orthorhombic CoPd₂Se₄ [Imma] by r2SCAN meta-GGA -> 3d orbital population per Co atom (occupied states) 7.7, band center ε_3d − E_F of occupied Co states -1.84 eV, 4d orbital population per Pd atom (occupied states) 8.9, band center ε_4d − E_F of occupied Pd states -3.34 eV, 4p orbital population per Se atom (occupied states) 4.3, band center ε_4p − E_F of occupied Se states -3.91 eV
monoclinic CaY₂Po₄ [P2/m] by r2SCAN+rVV10 -> electric field gradient V_zz at Ca -0.96 ×10²¹ V/m², EFG asymmetry parameter η at the Ca site 0.13, magnitude of the Ca quadrupole coupling constant 0.949 MHz, highest zero-field quadrupole resonance frequency of the Ca nuclei 0.203 MHz
Ni3InAs [Pbcm] by r2SCAN meta-GGA -> perceptual lightness L* 75, colour parameter a* 3, colour coordinate b* 6, chroma (C*_ab) 7
KRuAsO6 [P312] by r2SCAN meta-GGA -> V/N 14.4 A^3/atom
tetragonal LaRuGa₆ [P4/mmm] by r2SCAN meta-GGA (remark: metallic, and in good metals electrons carry most of the heat) -> bulk modulus divided by modulus of rigidity 2.45, compressional wave velocity 4.42 km/s, v_t 2.27 km/s, average sound velocity 2.54 km/s, Debye temp. 285 K, κ_ph,min 0.70 W/(m K)
LaIr6Si4 [P-6m2] by r2SCAN meta-GGA -> 450 nm reflectance 47 %, 550 nm reflectance 51 %, 633 nm reflectance 47 %, 650 nm reflectance 47 %
La2Mn2C3 [C2/m] by r2SCAN meta-GGA -> La 5d projected DOS at the Fermi level (states/eV per La atom) 0.36, La 4f projected DOS at the Fermi level (states/eV per La atom) 0.082, Mn 3d projected DOS at the Fermi level (states/eV per Mn atom) 0.75, C 2p projected DOS at the Fermi level (states/eV per C atom) 0.17
aluminate sodalite Sr₄Al₆WO₁₆ [I4̄3m] by r2SCAN meta-GGA -> 3p orbital population per Al atom (occupied states) 0.7, centre of gravity of the occupied Al 3p states with respect to the top of the valence band -2.86 eV, 5d orbital population per W atom (occupied states) 3.2, centre of gravity of the occupied W 5d states with respect to the top of the valence band -4.21 eV, 2p orbital population per O atom (occupied states) 5.2, centre of gravity of the occupied O 2p states with respect to the top of the valence band -2.09 eV